Q: What does r2SCAN meta-GGA give for TiIrBi [F-43m] (remark: doubtful: two programs disagree under PBEsol)?
A: The mean electron effective mass is 0.20 electron masses.

Q: What does r2SCAN meta-GGA give for KLaZr2O6 [#44]?
A: The theoretical smallest direct gap is 4.236 eV.

Task: estimate the HSE06 hybrid DFT result for TiTa4Mo [#2].
Answer: theoretical band gap 0.00 eV

Q: What does EAM (force field) give for Ni2PtAu9 [C2/m]?
A: The volume is 15.9 Å³ per atom.

Q: What does r²SCAN+rVV10 give for YNiP2 [I-4m2]?
A: The density of states within about 0.2 eV of the Fermi level is 0.308 states/eV per atom and the mean Fermi velocity is 6.259 10⁵ m/s.

Q: What does WC give for In7N3As3Sb [Imm2] (-2.4% uniaxial strain along [001])?
A: The density of states within about 0.4 eV of the Fermi level is 0.145 states/eV per atom.

Q: What does r2SCAN meta-GGA give for K2PbSnCl6 [#146]?
A: The hole mass (harmonic mean over directions) is 0.676 m_e.

Task: estimate the r2SCAN meta-GGA result for TiTaCSi [#25].
Answer: density 8.004 g/cm³, mean distance to the nearest neighbour 2.285 Å, lattice constant a 3.046 Å, lattice constant b 5.749 Å, lattice constant c 6.371 Å and mean distance from the Ta site to its first shell of neighbours 2.227 Å

Task: estimate the PBEsol+D3 result for CsGeO6I [#149] (remark: doubtful).
Answer: hole mass (harmonic mean over directions) 2.851 m_e

Q: What does DFT-LDA give for IrCu2Al [F-43m]?
A: The theoretical band gap is 0.00 eV.

Task: estimate the r2SCAN meta-GGA result for ordered Si0.1Ge0.9 [#119] (+0.8% strain applied along the [110] axis) (remark: without LO-TO splitting).
Answer: highest zone-center phonon frequency 396 cm⁻¹

Task: estimate the HSE06 hybrid DFT result for InGa2As3 [#20].
Answer: theoretical band gap 0.91 eV

Task: estimate the WC result for NbZn2Ag [P4/mmm].
Answer: theoretical band gap 0.00 eV

Q: What does r2SCAN meta-GGA give for BeGaAlSe4 [#82] (under biaxial strain of +1.6% in the (001) plane)?
A: The lowest optical phonon at the zone centre (negative if imaginary) is 97.27 cm⁻¹.

Task: estimate the MACE-MPA-0 (machine-learned potential) result for TiPt5P [P4/mmm].
Answer: elastic constant C44 50.10 GPa, Poisson's ratio (Hill average) 0.360, longitudinal speed of sound in a polycrystal 4.219 km/s, transverse speed of sound in a polycrystal 1.971 km/s and elastic Debye temperature 265.4 K

Task: estimate the SevenNet-0 (machine-learned potential) result for HfTaAl2 [#65] (remark: doubtful: it relaxed to a cell whose proportions differ from the given one's by over 8%).
Answer: lowest optical phonon at the zone centre (negative if imaginary) 61.32 cm⁻¹